compound & case & theory & remark & result \\
\hline
dimerized Si(100)-(2×1) with one terminal Si-H bond per dimer atom & etch step (*Si)2(*SiH)SnF + HF(g) → (*Si)2SnF2 + *SiH2 (HF breaking the Sn-Si dimer bond; Sn in place of the reacting Si atom), in-plane cell area of 1.18 nm² & HSE06-D3(BJ)//r²SCAN+rVV10 with a ωB97M-V cluster correction & r2SCAN+rVV10 missed its lab check on barriers & activation energy E_a with respect to the adsorbed reactant state 1.52 eV; ΔE_TS vs. isolated reactants 0.96 eV; reverse barrier 1.48 eV \\
dried amorphous SiO2 with 1.4 × 10¹⁴ free OH/cm² and strained, exposed surface Si & reaction GeH4 → GeH3* + H* (opening one of the surface's Si-O bonds), supercell area of 1.45 nm² & ωB97M-V//r²SCAN+rVV10 & r2SCAN+rVV10 missed its lab check on barriers; one patch of a glass that a learned potential made; the slab has a lower form & reaction barrier from the adsorbed state 0.67 eV; saddle-point energy relative to the isolated reactants 0.32 eV \\